Calculations on Hf2ZrTa3Fe6 (Cmmm) with DFT (PBEsol) yield a volume of 14.4 Å³ per atom.